Computed values

* Mn_2/Si(100)-p(2×2), clean, asymmetric dimers, adsorbed without reacting with the surface: rev-vdW-DF2 (remark: the same calculation in r2SCAN+rVV10 missed its lab check; may include a change of the surface itself; an atom lies within the surface) E(heaped or upright) − E(flat-lying) 0.65 eV
* Nb_4 on low-temperature (α) cristobalite SiO2(101), 4.9 F·nm⁻², adsorbed without reacting with the surface: r2SCAN+rVV10 (remark: this method missed its lab check; rests on an intact structure that is metastable against reacting with the surface) E(heaped or upright) − E(flat-lying) -0.12 eV
* a 4-atom Zn cluster on monolayer MoSe2, unreacted with the surface: DFT (PBEsol) (remark: the same calculation in r2SCAN+rVV10 missed its lab check) E(heaped or upright) − E(flat-lying) -0.13 eV